Computed values

r2SCAN+rVV10 predicts that the etch step (*O)Si(CH3)3 + HF(g) + H2O(g) → (*O)SiF(CH3)2 + CH4(g) + H2O(g) (HF replacing CH3, with H2O as the proton's relay) on trimethylsilylated α-cristobalite SiO2(101) with 2.4 OSiMe3 and 2.4 OH per nm² (in-plane supercell area: 1.63 nm2) has a ΔZPE of activation from the adsorbed state of -0.07 eV, a zero-point energy correction to the transition-state energy, relative to the separated reactants of 0.12 eV, a zero-point correction to the co-adsorption energy of both molecules before reaction of 0.20 eV and a zero-point contribution to the reaction energy with reactants and products both at infinite separation of 0.02 eV.